At the ωB97M-V on a saddle from the learned potential OrbMol-v2 level, the gas-phase ligand exchange Rh(acac)(cod) + SiH2Cl2 → RhH(cod) + SiHCl2OC(CH3)(CHC(CH3)(O)) (acac: acetylacetonate, cod: 1,5-cyclooctadiene) (remark: not checked against measurements; DFT didn't confirm this saddle) shows a singlet transition-state energy without ZPE relative to the free reactants of 101.0 kJ mol⁻¹.
According to PW6B95-D3(BJ) on a saddle from the learned potential OrbMol-v2, the exchange reaction VOCl3(g) + Al(C2H5)3(g) → VO(C2H5)Cl2(g) + Al(C2H5)2Cl(g) (remark: not checked against measurements; DFT didn't confirm this saddle) has an electronic energy of the transition state for step 2 of 2 on the singlet pathway relative to the separated reactants of -63.5 kJ mol⁻¹.
According to r2SCAN-D4 on a saddle from the learned potential OrbMol-v2, the gas-phase ligand exchange GaF3 + SnCl4 → GaClF2 + SnCl3F (remark: not checked against measurements; DFT didn't confirm this saddle) has an electronic energy of the transition state for step 2 of 2 on the singlet pathway relative to the separated reactants of -84.5 kJ mol⁻¹.
According to ωB97M-V on a saddle from the learned potential OrbMol-v2, the gas-phase oxidative addition WCp2 + HF → WHCp2F (remark: not checked against measurements; DFT didn't confirm this saddle; strong spin-orbit coupling is left out) has a singlet transition-state energy without ZPE relative to the free reactants of 35.2 kJ mol⁻¹.